A Zn atom (bonded to 4 O; 3.88 Å from the defect) at an O vacancy holding two H (charge 0; as two H on metals; the missing O was bonded to 1 In and 3 Zn; nearest metals Zn at 2.1 Å, Zn at 2.1 Å, Zn at 2.3 Å, In at 2.3 Å and Zn at 3.2 Å) in amorphous In-Zn oxide (In:Zn = 1:3) was studied in HSE06 on r2SCAN geometries (remark: such values missed their lab check; a learned potential made the glass), where its ⁶⁷Zn quadrupole coupling C_Q (eQV_zz/h) equals 17.6 MHz.
V_Si–O_i in β-Si3N4 (charge -3, spin 1/2, about Cs symmetry, nucleus: Si with 4 N at 1.73 to 1.75 Å, 2.86 Å from the atom with the most spin) was studied in r2SCAN on HSE06 geometries (remark: the isotropic part lacks core polarization), where its ²⁹Si isotropic hyperfine coupling constant equals 0.26 MHz and its anisotropic ²⁹Si hyperfine constant b (A∥ = a + 2b) equals -0.65 MHz.
the gas-phase dissociative ionization e⁻ + BaH2 → BaH⁺ + H + 2 e⁻ was studied in B2GP-PLYP-D3(BJ)//ωB97X-D3(BJ) (remark: not checked against measurements), where its thermodynamic threshold energy at 0 K equals 7.03 eV.
Within r2SCAN meta-GGA, titanium-vacancy-assisted migration of titanium-site ruthenium in C54-TiSi2 (path: the lowest for long-range travel along one line) (remark: a rival form or path lies close; not checked against measurements) is found to have a pressure derivative of the migration barrier, dE_m/dP of 9.5 Å³, a strain derivative of the migration barrier for biaxial strain in the (001) plane (tensile positive) of -141 meV/% and a strain sensitivity of the diffusion (migration) barrier, ∂E_m/∂ε, uniaxial stress along [100], tension positive of -69 meV/%.
A Ga atom (bonded to 4 O; 1.91 Å from the defect) at an O vacancy (charge +2; the missing O was bonded to 1 In, 1 Ga and 2 Zn; nearest metals Ga at 1.9 Å, In at 2.1 Å, Zn at 2.5 Å, Zn at 2.5 Å and In at 3.7 Å) in amorphous InGaZnO4 (cooled at 3 K/ps) was studied in r2SCAN meta-GGA (remark: such values missed their lab check; a learned potential made the glass), where its quadrupole interaction constant C_Q of the ⁷¹Ga nucleus equals 27.5 MHz and its quadrupolar asymmetry parameter η_Q equals 0.46.
a single N-for-O substitution in an amorphous oxide with cation composition In:Ga:Zn = 5:1:6 (O site with Ga–O = 1.84 Å and In–O = 2.06, 2.16 Å before defect formation) was studied in HSE06 hybrid DFT (remark: a learned potential made the glass; not checked against measurements, and a related check on crystals missed; one site in one model), where its reaction energy ΔE for V_O (charge 0) + ½N2 → filled site (charge -1) with E_F at the conduction band minimum (negative if favourable) equals 1.34 eV and its reaction energy ΔE for V_O (charge +2) + ½N2 → filled site (charge -1) with E_F at the conduction band minimum (negative if favourable) equals 0.62 eV.
A C atom (bonded to 3 C and Sc; one of 3 alike) of gaseous tris(methylcyclopentadienyl)scandium (Sc(MeCp)3) (single molecule in vacuum) was studied in r2SCAN+rVV10, where its smallest bond length d(C–C) equals 1.41 Å, its largest bond length d(C–C) equals 1.49 Å and its bonded C–Sc distance equals 2.61 Å.
Within a collision-limit estimate on CCSD(T)//PBE0-D3(BJ), the gas-phase reaction BiF3 → BiF2 + F (remark: not checked against measurements) is found to have a log10 of an upper bound on the high-pressure rate constant in s⁻¹ at 200 °C of -29.8, a log10 of an upper bound on the high-pressure rate constant in s⁻¹ at 300 °C of -21.6 and a log10 of an upper bound on the high-pressure rate constant in s⁻¹ at 400 °C of -15.9.